triclinic C₁₃H₁₇NO₃S₃ in P1̄, triclinic was studied in r2SCAN+rVV10, where its electron mass (along a) equals 0.71 m_e. Within r2SCAN+rVV10, rhombohedral RbK₃Tl₄Cl₈ in R3̄m, rhombohedral is found to have an electron mass (in the ab plane) of 0.45 m_e and an electron mass (along c) of 0.67 m_e. triclinic C₁₀H₁₀ClN₃O₂S in P1̄, triclinic was studied in r2SCAN+rVV10, where its electron mass (at 15° from a) equals 3.7 m_e and its electron mass (at 18° from the normal to the ab plane) equals 6.2 m_e. Tl2AgPSe4 in I-4 was studied in r2SCAN+rVV10, where its electron mass (in the ab plane) equals 0.73 m_e and its electron mass (along c) equals 0.47 m_e. Within r2SCAN meta-GGA, orthorhombic SrCuF₄ in Cmc2₁, orthorhombic is found to have an electron mass (along a) of 3.9 m_e and an electron mass (along c) of 31 m_e. monoclinic TlGdSiSe₄ in P2₁, monoclinic was studied in r2SCAN+rVV10, where its electron mass (at 7° from the normal to the ab plane) equals 2.9 m_e, its electron mass (along b) equals 4.3 m_e and its electron mass (at 7° from a) equals 5.8 m_e. Within r2SCAN+rVV10, tetragonal CsCaAs in P4/nmm, tetragonal is found to have an electron mass (in the ab plane) of 0.45 m_e and an electron mass (along c) of 1.1 m_e. Within r2SCAN+rVV10, Na3Tb2SbTe6 in C2/m is found to have an electron mass (at 2° from the normal to the ab plane) of 0.74 m_e, an electron mass (at 2° from a) of 1.0 m_e and an electron mass (along b) of 1.6 m_e. tetragonal silver tetraiodomercurate (Ag₂HgI₄) in P4̄2m, tetragonal was studied in r2SCAN+rVV10, where its electron mass (in the ab plane) equals 0.26 m_e and its electron mass (along c) equals 0.33 m_e. orthorhombic Rb₅As₂Br₂ in Cmce, orthorhombic was studied in r2SCAN+rVV10, where its electron mass (along b) equals 1.3 m_e and its electron mass (along c) equals 1.3 m_e. Within r2SCAN meta-GGA, Tm2Si2O7 in P-1 is found to have an electron mass (at 4° from the normal to the ab plane) of 0.48 m_e, an electron mass (at 17° from a) of 0.53 m_e and an electron mass (at 19° from the normal to the ac plane) of 0.54 m_e. tetragonal Ba₂Ag₂TeSeF₂ in P4mm, tetragonal was studied in r2SCAN meta-GGA, where its electron mass (in the ab plane) equals 0.32 m_e and its electron mass (along c) equals 0.42 m_e. monoclinic Rb₃Pm₂TmSe₆ in C2/m, monoclinic was studied in r2SCAN+rVV10, where its electron mass (along b) equals 0.47 m_e, its electron mass (along a) equals 0.47 m_e and its electron mass (normal to the ab plane) equals 0.70 m_e. Within r2SCAN+rVV10, triclinic C₈H₁₄N₄OS in P1̄, triclinic is found to have an electron mass (at 4° from [1−10]) of 6.2 m_e, an electron mass (at 23° from [111]) of 25 m_e and an electron mass (at 17° from the normal to the ab plane) of 44 m_e. orthorhombic ferric titanate (Fe₂TiO₅) in Cmc2₁, orthorhombic was studied in r2SCAN+U, where its electron mass (along a) equals 9.9 m_e, its electron mass (along b) equals 31 m_e and its electron mass (along c) equals 41 m_e. Within r2SCAN+rVV10, orthorhombic C₇H₁₀ClN in Pca2₁, orthorhombic is found to have an electron mass (along c) of 1.5 m_e and an electron mass (along b) of 2.0 m_e.